Simulation summary

PBEsol predicts that MgAgScTe3 in No. 8 has a bulk modulus K of 41 GPa.
PBEsol gives InAl4BP6 in No. 156 a bulk modulus K of 87 GPa.
MACE-MPA-0 (machine-learned potential) gives YNiGa in No. 187 a bulk modulus K of 90 GPa.
PET-OMAD-S (machine-learned potential) gives SrAuAs in P63/mmc a bulk modulus K of 62 GPa.
HSE06 predicts that ZrIn6 in No. 225 has a bulk modulus K of 59 GPa.
MACE-MPA-0 (machine-learned potential) gives KRb3Pd2H4 in No. 38 a bulk modulus K of 17 GPa.
HISS gives Zr4AgGa in No. 97 a bulk modulus K of 114 GPa.
SevenNet-l3i5 (machine-learned potential) predicts that Ni2Cu3Al3 in No. 189 has a bulk modulus K of 143 GPa.
PBEsol gives NbIr2Cu in No. 123 a bulk modulus K of 282 GPa.
PBEsol gives BaSrSbCl in No. 160 a bulk modulus K of 23 GPa.
PET-MAD-S 1.6 (machine-learned potential) predicts that Be2Hg2STe3 in No. 25 has a bulk modulus K of 51 GPa.
PBEsol gives ScTaIr2 in Cmmm a bulk modulus K of 236 GPa.
PBEsol gives FeGa2 in No. 70 a bulk modulus K of 157 GPa.
PET-OMAD-S+D3(BJ) (machine-learned potential) predicts that LaH2I in No. 166 has a bulk modulus K of 47 GPa.
r2SCAN predicts that Ra2YPO6 in No. 225 has a bulk modulus K of 158 GPa.
rVV10 predicts that lithium aluminum selenide (LiAlSe2) in No. 115 has a bulk modulus K of 25 GPa.
PET-OMat-S (machine-learned potential) predicts that B2CSe in No. 122 has a bulk modulus K of 201 GPa.
PBEsol gives TiSnGe2O8 in No. 44 a bulk modulus K of 214 GPa.
HSE03 gives CaPd2AgZn2 in No. 164 a bulk modulus K of 67 GPa.
PET-OMat-S (machine-learned potential) gives Pt6AuBi in No. 225 a bulk modulus K of 183 GPa.
PET-OMat-S+D3(BJ) (machine-learned potential) predicts that I4BrCl in No. 5 (remark: doubtful: it relaxed to a cell whose proportions differ from the given one's by over 8%) has a bulk modulus K of 9 GPa.
PBEsol gives V4SiGe3 in R3 a bulk modulus K of 176 GPa.
PBEsol gives MoTa2NbC4 in No. 47 a bulk modulus K of 341 GPa.
PBEsol gives Sn4Te5 in I4/m a bulk modulus K of 35 GPa.
LC-ωPBE gives RbK2ReO4 in No. 82 a bulk modulus K of 32 GPa.
HSE06 gives MgZr3Ti2 in P4/mmm a bulk modulus K of 84 GPa.
PET-OMat-S (machine-learned potential) gives Rb2CaMgBi2 in No. 115 a bulk modulus K of 17 GPa.
PBEsol gives GaB4P4Sb in Imm2 a bulk modulus K of 132 GPa.
MACE-MPA-0 (machine-learned potential) gives CuSc2ZrO in No. 123 a bulk modulus K of 109 GPa.
MACE-MPA-0 (machine-learned potential) gives Pb2AsI in R3m a bulk modulus K of 28 GPa.
LDA gives CsInI2 in R-3m a bulk modulus K of 17 GPa.
PET-MAD-S 1.6 (machine-learned potential) predicts that Ir2In2B in Immm has a bulk modulus K of 165 GPa.